Calculated properties

r2SCAN+U run on monoclinic MnF3 in C2/c finished: mean Bader basin volume (Mn) = 7.5 Å³, mean Bader basin volume (F) = 14.3 Å³
DFT-r2SCAN run on monoclinic Na3Sc2NpS6 in C2/m finished: electron mass (along b) = 0.71 m_e, electron mass (along a) = 0.79 m_e, electron mass (normal to the ab plane) = 1.1 m_e
DFT-HSE06 run on Bi2ZnCrO6 in Cm finished: theoretical band gap = 2.34 eV
r2SCAN+rVV10 run on monoclinic HgOsO4 in C2/c finished: wavelength (dip in reflectance) = 460 nm, reflectance (dip in reflectance) = 13 %
DFT-r2SCAN run on monoclinic Y6ZnSe5 in C2/m finished: reflectance (450 nm) = 28 %, reflectance (550 nm) = 35 %, reflectance (633 nm) = 39 %, reflectance (650 nm) = 40 %
r2SCAN+rVV10 run on orthorhombic BaPdThSe3 in Cmcm finished: distance to the next valence band = 0.21 eV
DFT-r2SCAN run on orthorhombic RbHClF in Ima2 finished: energy of formation = -1.95 eV/atom
DFT-r2SCAN run on rhombohedral Ti2AlN in R3m finished: resistivity times mean free path along worst axis = 19.3 ×10⁻¹⁶ Ω m²